{"formula": "WMo3S3Se5", "sg": "P3m1", "case": "-1.2% biaxial strain in the (0001) plane", "xc": "GFN1-xTB (tight binding)", "remark": "doubtful: it relaxed to a cell whose proportions differ from the given one's by over 8%", "hole mass (harmonic mean over directions) [m_e]": 0.901, "energy relative to the unstrained cell [meV/atom]": 3.084, "mean in-plane stress, positive in tension [GPa]": -2.223}